We ran r2SCAN on a (110) slab of Sc5SbTe4 (I4/m) and found that its work function φ is 3.20 eV.
When PtPr2O4 (I4/mmm) is calculated with HSE06 (remark: 4f levels left out), the calculated bandgap is 0.88 eV.
We ran r2SCAN on a (013) slab of TlPd2 (Pnma) and found that its work function φ is 4.48 eV.
We ran r2SCAN on a (11-1) slab of RuMgO4 (P2_1/c) and found that its surface energy γ is 0.52 J m-2.
When GaInAg2O4 (P-3m1) is calculated with r²SCAN+rVV10, the total magnetic moment per atom is 0.00 μB per atom.
When Ag2CdGeSeS3 (Cm) is calculated with r2SCAN, the volume is 23.8 Å³ per atom.
As measured, Ag2ZnSiS4 (monoclinic, Pc) has a density of 4.366 g/cm³ (calculated from X-ray cell). We ran r2SCAN on Ag2ZnSiS4 (I-42m) and found that its density is 4.37 g cm⁻³, its ΔE vs. competing phases is 34 meV atom⁻¹ and its cohesive energy of the solid is 3.54 eV atom⁻¹.
We ran r2SCAN on V10SrO15 (Cmce) (remark: the magnetic order is undecided) and found that its total magnetic moment per atom is 0.15 μB per atom.
When a (10-10) slab of Cr3Ta2Si (P6_3/mmc) (no spin) is calculated with r²SCAN+rVV10, the work function φ is 4.60 eV.
We ran r²SCAN, with faces that a learned potential relaxed and DFT didn't on Sc5Ge4 (Pnma) and found that its E_form of a 5 nm particle from MLFF-relaxed slabs not re-relaxed in DFT is -0.697 eV atom⁻¹.
When a Fe interstitial defect (Fe_i) in kesterite SnBeCu2Se4 is calculated with the study of a defect (r²SCAN, against HSE06's band edges), the defect formation energy for a midgap Fermi level, minimized over the allowed atomic chemical potentials is 2.09 eV and the formation energy of the interstitial with the Fermi level at midgap, referenced to the pure element is 1.76 eV.
When a (10-10) slab of Pt3Ta (P6_3/mmc) is calculated with r2SCAN, the surface energy γ is 2.00 J m-2.
We ran r2SCAN on a (01-12) slab of Rh3La2Ge (R-3m) and found that its surface energy γ is 1.17 J m-2.
When Nb6Mg3O11 (P-3m1) is calculated with HSE06, the ΔE_f is -2.56 eV atom⁻¹.
We ran r²SCAN+rVV10 on RhLaS3 (Pnma) and found that its shear modulus is 49 GPa and its Young's modulus E is 127 GPa.
We ran r2SCAN on ScCuBaTe3 (Cmcm) (no spin) and found that its calculated bandgap is 0.48 eV.